- SiO$_{2}$-covered Si(001) (model #3), Si atom (bonded to 1 O at 1.64 Å and 3 Si at 2.32 to 2.35 Å; 3.0 Å from the defect's centre; 2.4 Å into the Si from the interface) at a regular Si-Si bond with added H (charge 0; spin moment 1 μB; 0.5 Å into the Si from the interface) in a stack: HSE06 ΔSCF (remark: atoms' shifts narrowly missed their lab check; one small model of the interface; the mean of any spin-split line; the passivant doesn't stay bonded at the defect; the named bond stays whole, and another breaks; the frozen core made Si's shifts 12% too large in test molecules) ΔE$_{B}$(Si 2p) relative to the same atom in the defect-free system 0.03 eV